First-principles data

When an atomically thin sheet of monoclinic magnesium tungsten oxide in C2/c (1L) is calculated with OFR2, the E_vac − E_CBM is 3.90 eV. When the (10-10) face of trigonal CdZn2S3 in P31m (11.7 Å thick film) is calculated with BLYP+D3, the E_vac − E_CBM is 3.29 eV. We ran r²SCAN+D3(BJ) on an atomically thin sheet of trigonal Zr3S5Te in P31m (3-layer slab) (remark: doubtful) and found that its E_vac − E_CBM is 5.16 eV. We ran HSE06+D3(BJ) on an atomically thin sheet of monoclinic HfSeTe in Cm (1L) (remark: doubtful: this k-mesh is coarse for a metal) and found that its E_vac − E_CBM is 4.64 eV. When the (010) face of orthorhombic TlHgCl3 in Pnma (4.3 Å thick film) is calculated with r2SCAN meta-GGA, the E_vac − E_CBM is 3.78 eV. We ran HISS+SOC on the (101) face of tetragonal Rb2TeO2F4 in I4/m (10.2 Å thick film) and found that its E_vac − E_CBM is 1.88 eV. We ran HSE12 on the (010) face of monoclinic zinc molybdate in P21/c (10.2 Å thick film) and found that its E_vac − E_CBM is 3.30 eV. When the (100) face of tetragonal SrYSe2F in P4/nmm (4.1 Å thick film) is calculated with GGA-PBEsol, the E_vac − E_CBM is 3.63 eV. When the (010) face of orthorhombic copper germanium sulfide in Fdd2 (16.7 Å thick film) is calculated with HSE06 hybrid DFT, the E_vac − E_CBM is 4.31 eV. When an atomically thin sheet of monoclinic W2Mo3S2Se8 in Cm (2-layer slab) is calculated with HSE06+D3(BJ) (remark: doubtful), the E_vac − E_CBM is 3.83 eV. We ran MS-B86bl on an atomically thin sheet of monoclinic Sb6S4Te5 in C2/m (2-layer slab) and found that its E_vac − E_CBM is 4.56 eV. We ran PBEsol+D3(BJ) on the (101) face of tetragonal NaBeP in P4/nmm (13.0 Å thick film) and found that its E_vac − E_CBM is 3.80 eV.